Computed values

formula	system	functional	remark	result
SiMe4 adsorbed on bare C54-TiSi2(001)	coverage 0.64 per nm², intact	optB88-vdW	not checked against measurements; the thin slab distorts; the surface is metastable, as it has a lower form	adsorption energy (negative if bound) -0.73 eV
Si2H6 on beta-Si3N4 (0001) having 6.0 NH2/nm² plus 6.0 NH/nm²	not dissociated, surface concentration 0.67E14 cm-2	rev-vdW-DF2//r2SCAN+rVV10	not checked against measurements	adsorption energy (negative if bound) -0.26 eV
SiH2(NEt2)2 adsorbed on Si(100)-(2×1), with one Cl on each dimer atom	coverage 0.42 per nm², intact	HSE06-D3//r2SCAN+rVV10	not checked against measurements	adsorption energy (negative if bound) -0.56 eV
CF2 adsorbate on monoclinic HfO2(001) bearing 7.6 bridging F per nm² from fluorination	not dissociated, surface concentration 0.95E14 cm-2	rev-vdW-DF2//r2SCAN+rVV10	not checked against measurements; one of several forms of this termination; the surface is metastable, as it has a lower form; at best metastable, as a reacted form is lower in r2SCAN+rVV10	adsorption energy (negative if bound) -1.06 eV
SiH2F2/Mo(111)	-	rev-vdW-DF2	this method missed its lab check; some starts fell apart, so it may be short-lived	adsorption energy (negative if bound) -1.45 eV; formation energy (against HF(g), SiH4(g) and H2(g)) -3.93 eV
Mo(CO)6* on Si-terminated t-MoSi2(112)	-	optB88-vdW//rev-vdW-DF2	the same calculation in rev-vdW-DF2 missed its lab check; some starts fell apart, so it may be short-lived	adsorption energy (negative if bound) -0.64 eV; formation energy (against Mo(s), CH4(g), H2O(g) and H2(g)) 10.09 eV
tBuCOOH adsorbed on α-cristobalite SiO2(101) with 2.4 OSiMe3 and 2.4 OH per nm²	not dissociated, surface concentration 0.61E14 cm-2	HSE06-D3//r2SCAN+rVV10	not checked against measurements; one of several forms of this termination; at best metastable, as a reacted form is lower in r2SCAN+rVV10	adsorption energy (negative if bound) -0.72 eV
SiMe3(OMe) adsorbed on hydroxylated anatase TiO2(001), with 4.7 terminal OH per nm²	coverage 0.78 per nm², intact	RPA+rSE@PBEsol//r2SCAN+rVV10	not checked against measurements; the real surface's reconstruction is left out	adsorption energy (negative if bound) -0.89 eV